{"compound": "NaLiTaNbO₆", "space_group": "C2, No. 5", "method": "PBE", "remark": "doubtful: the cell and its end members may not have kept one structure", "energy of mixing from Li2TaNbO6 and Na2TaNbO6 in the C2 structure [meV/atom]": -3.021}